VMnZn (I4mm) | LAK | density of states within about 0.2 eV of the Fermi energy: 0.506 states/eV per atom | avg. Fermi velocity v$_{F}$: 1.795 10⁵ m/s
Pd$_{5}$Ag$_{2}$Cu (I4/mmm) | BEEF-vdW (remark: doubtful) | density of states within about 0.2 eV of the Fermi energy: 0.741 states/eV per atom
ScMg$_{3}$ (P6$_{3}$/mmc) | DFT-LDA | density of states within about 0.2 eV of the Fermi energy: 0.951 states/eV per atom
Ca2N2Cl (C2/c) | HISS (remark: doubtful: a missing or small moment may come from starting with too little spin, or none) | density of states within about 0.2 eV of the Fermi energy: 0.120 states/eV per atom